Computed values

$\mathrm{Zr_{Al}}$–$\mathrm{O_{N}}$ in w-AlN (charge +1, spin 1/2, about Cs symmetry, nucleus: N with 4 Al at 1.90 to 2.00 Å and 1 Zr at 2.69 Å, 2.69 Å from the atom with the most spin) was studied in HSE06, where its isotropic ¹⁴N hyperfine coupling a equals 2.76 MHz, its axial ¹⁴N hyperfine coupling b (A∥ = a + 2b) equals 0.89 MHz, its quadrupole coupling eQVzz/h of ¹⁴N equals 0.77 MHz, its field-gradient asymmetry η equals 0.03, its net spin on the atom (in its Voronoi cell) equals 0.025 electrons and its net s spin on the atom (in its PAW sphere) equals 0.001 electrons.